We ran r2SCAN meta-GGA on Zn substituting for Si in BaSi<sub>2</sub> (P6/mmm, hexagonal) (on 1 of 24 sublattice sites) and found that its substitution energy E<sub>sub</sub> is -0.8 eV.
When As substituting for Ge in SnPtGe (F-43m, cubic) (on 1 of 8 sublattice sites) is calculated with r²SCAN+SOC (remark: doubtful: it includes the strain energy of another functional's geometry), the substitution energy E<sub>sub</sub> is 0.3 eV.
We ran r2SCAN meta-GGA on I substituting for Te (next to 3 Ca and 3 Sr) in SrCa<sub>2</sub>Te<sub>3</sub> (P-3m1, trigonal) (on 1 of 12 sublattice sites) and found that its substitution energy E<sub>sub</sub> is 1.0 eV.
We ran HSE06 hybrid DFT on Mn substituting for Nb in Zr<sub>2</sub>NbSi<sub>2</sub> (P4/mbm, tetragonal) (on 1 of 6 sublattice sites) (remark: doubtful: it includes the strain energy of another functional's geometry) and found that its substitution energy E<sub>sub</sub> is 0.9 eV.